Simulation summary

Formula, Space group, System, Method, Result
AlGa3P4, I-42m, -, r2SCAN, density ρ 3.67 g/cm^3; E_compound − E_competing phases 3 meV atom⁻¹; E_coh 3.78 eV atom⁻¹
BC18OF15, P-1, -, r2SCAN+rVV10, density ρ 2.17 g/cm^3; E_compound − E_competing phases 417 meV atom⁻¹; E_coh 5.47 eV atom⁻¹
TiMoB3, Cmcm, (010) surface, r2SCAN, electron work function 4.15 eV
PaBaN2, Fd-3m, -, r2SCAN+rVV10, surface energy γ of the lowest-energy face in its most stable termination 0.87 J m-2